* A15 V3As in Pm-3n: DFT (r2SCAN) ΔH_f -0.52 eV per atom
* Y4NiAu3 in Amm2: DFT (r2SCAN) ΔH_f -0.80 eV per atom